thermal ALD of Ru on Ru(0001) from Ru(cymene)(chd), then H2O, doses: 10 Pa for 2 s then 100 Pa for 10 s, with 5 s purges, chd: 1,3-cyclohexadiene, cymene: p-cymene by a mean-field microkinetic model on optB88-vdW//rev-vdW-DF2 (worse than guessing on published processes) (remark: this model missed its lab check; the model has no sink for the precursor's carbon, so any that stays limits growth; no sign that the precursor is stable) → T_max of the ALD window (temperature scan from 50 to 400 °C) 400 °C
Rh thermal ALD process CpRh(CO)2/H₂O on Rh(211), doses: 10 Pa for 2 s then 100 Pa for 10 s, with 5 s purges by a mean-field microkinetic model on r2SCAN+rVV10//rev-vdW-DF2 (worse than guessing on published processes) (remark: this model missed its lab check; every site acts as a step edge in the model; the precursor already loosens a ligand as it lands; the model has no sink for the precursor's carbon, so any that stays limits growth; no sign that the precursor is stable; the slab's lower magnetic state isn't used) → T_max of the ALD window (temperature scan from 50 to 400 °C) 400 °C
thermal ALD of Ir on Ir(111) from Ir(MeCp)(cod), then O3, doses: 10 Pa for 2 s then 100 Pa for 10 s, with 5 s purges, cod: 1,5-cyclooctadiene by a mean-field microkinetic model on optB88-vdW//rev-vdW-DF2 (worse than guessing on published processes) (remark: this model missed its lab check; the model has no sink for the precursor's carbon, so any that stays limits growth; no sign that the precursor is stable; saturation is unsure, as dense layers rebuild the surface; near this end, the outcome rests on a by-product's vapour pressure, which is very unsure; near this end, etching may be this functional's error) → T_max of the ALD window (temperature scan from 50 to 400 °C) 375 °C